Computed values

Crystal	Space group	Theory	Remark	Result
LuSc2AlN4	R3m	HSE06	-	calculated direct gap Eg,dir 2.496 eV
ordered Mg0.25Cd0.75O	P-43m	SCAN	doubtful: it includes the strain energy of another functional's geometry	E_f -1.60 eV atom⁻¹